First-principles data

hydrogen-passivated Ge(100)-2×1 surface with a single H on every dimer atom, Ru atom (in HO3Ru; bonded to 3 O, and to 2 Ge of the surface) of reacted RuO4 (split into GeHO3Ru (with GeH from the slab, on Ge) and O (on Ge)), coverage 0.78 per nm² | r2SCAN+rVV10 (remark: other products may be lower) | shortest Ru-O bond distance 1.66 Å | longest Ru–O bond length 2.04 Å | shortest adsorbate–surface Ru–Ge distance 2.53 Å | distance from Ru to the farthest surface Ge atom bonded to it 2.56 Å | vertical offset Δz from the highest non-H atom of the pre-adsorption surface 0.4 Å